Simulation summary

At the r2SCAN level, HfTiZn2 (Fm-3m) shows a NN Hf–Zn separation of 2.78 Å and a NN Ti–Zn separation of 2.78 Å.
According to r2SCAN, RhIr₃Si₄ (Pm) has a NN Rh–Si separation of 2.39 Å and a NN Ir–Si separation of 2.40 Å.
According to r2SCAN, Y2Pt3Cu (P63/mmc) has a NN Pt–Cu separation of 2.61 Å and a NN Y–Pt separation of 3.01 Å.
According to r2SCAN, Ni3GaB (P63/mmc) has a nearest-neighbour spacing d(B–B) of 1.99 Å, a NN Ni–B separation of 1.99 Å and a NN Ni–Ga separation of 2.46 Å.
According to r2SCAN, Mg2Ni3Ge (P63/mmc) has a NN Ni–Ge separation of 2.39 Å and a NN Mg–Ni separation of 2.75 Å.
At the r2SCAN level, La₂Ce₂O₅Se₂ (I4/mmm) shows a NN Ce–O separation of 2.11 Å, a NN La–O separation of 2.62 Å and a NN La–Se separation of 3.14 Å.
At the r2SCAN level, CaLaRu₂Ge₂ (P4mm) shows a NN Ru–Ge separation of 2.50 Å, a NN Ca–Ru separation of 3.02 Å and a NN La–Ru separation of 3.05 Å.
At the r2SCAN level, Mg₂Ag₄Zn (Cmmm) shows a NN Ag–Zn separation of 2.70 Å and a NN Mg–Ag separation of 2.82 Å.
According to r2SCAN, DyAuGe (P6₃mc) has a NN Au–Ge separation of 2.62 Å and a NN Dy–Ge separation of 2.97 Å.
According to r2SCAN+U+rVV10, C₆H₁₂CaCoO₁₂ (C2/c) has a NN H–O separation of 0.97 Å, a NN H–C separation of 1.09 Å, a NN C–O separation of 1.26 Å, a NN Co–O separation of 2.06 Å and a NN Ca–O separation of 2.37 Å.
At the r2SCAN level, Hf₃NiRhAuAl₃ (P6̄) shows a NN Ni–Al separation of 2.45 Å, a NN Hf–Rh separation of 2.71 Å and a NN Au–Al separation of 2.72 Å.
According to r2SCAN+rVV10, C₁₆H₁₄N₄O₄ (P1̄) has a NN H–N separation of 1.01 Å, a NN C–H separation of 1.08 Å, a NN O–N separation of 1.23 Å, a NN C–N separation of 1.31 Å, a NN C–O separation of 1.36 Å and a nearest-neighbour spacing d(C–C) of 1.37 Å.
At the r2SCAN level, SrAu₇In₂Si₂ (C2/m) shows a NN Au–Si separation of 2.40 Å, a NN Au–In separation of 2.67 Å and a NN Sr–Si separation of 3.29 Å.
At the r2SCAN level, Nb₃Fe (P2₁/m) shows a NN Nb–Fe separation of 2.46 Å.
According to r2SCAN+U, FrUBr₆ (R3̄m) has a NN U–Br separation of 2.69 Å and a NN Fr–Br separation of 4.24 Å.
At the r2SCAN level, Na₆InCl₈ (Fm3̄m) shows a NN In–Cl separation of 2.76 Å and a NN Na–Cl separation of 2.82 Å.